Calculations on the (10-10) facet of Nb4SiC3 in #194 with r2SCAN meta-GGA yield a surface energy σ of 1.99 J/m2. With DFT (PBEsol), we obtain for the (0001) facet of Cu2HfGa in #194 a surface energy σ of 2.13 J/m2. With r2SCAN meta-GGA, we obtain for the (10-14) facet of CaTaN2 in #166 a surface energy σ of 0.98 J/m2. Calculations on the (10-11) facet of Ca4Au5Ge3 in #187 with r2SCAN meta-GGA (remark: perhaps lowered by a distortion) yield a surface energy σ of 0.84 J/m2. Calculations on the (110) facet of Y2Ag3 in #139 with r2SCAN meta-GGA yield a surface energy σ of 1.05 J/m2. Calculations on the (105) facet of niobium monoarsenide in #109 with r2SCAN meta-GGA yield a surface energy σ of 1.99 J/m2. With r2SCAN meta-GGA, we obtain for the (310) facet of Sm3Ga2Sn3 in #63 a surface energy σ of 0.94 J/m2. With r2SCAN meta-GGA, we obtain for the (11-1) facet of AlGe in #2 (remark: perhaps lowered by a distortion) a surface energy σ of 0.64 J/m2. With r2SCAN meta-GGA, we obtain for the (0001) facet of GdCo3ZnB in #191 a surface energy σ of 1.74 J/m2. With r2SCAN+rVV10, we obtain for the (111) surface of RbC3O3 in C2/m a surface energy σ of 0.24 J/m2. With r2SCAN+rVV10, we obtain for the (100) surface of Tl3ScSe3 in P21/m a surface energy σ of 0.24 J/m2. With r2SCAN meta-GGA, we obtain for the (111) facet of Ti2ON2 in #1 a surface energy σ of 1.23 J/m2. Calculations on the (10-11) surface of SrAl2As2O7 in R32 (another cut) with r2SCAN meta-GGA (remark: may be polar) yield a surface energy σ of 1.33 J/m2. Calculations on the (110) surface of Ti4MoTe4 in I4/m with r2SCAN+rVV10 yield a surface energy σ of 0.44 J/m2. Calculations on the (130) facet of Ti6SiN4 in #63 with r2SCAN meta-GGA yield a surface energy σ of 1.56 J/m2. With r2SCAN meta-GGA, we obtain for the (201) surface of B4C in Cm (remark: may be polar) a surface energy σ of 3.62 J/m2.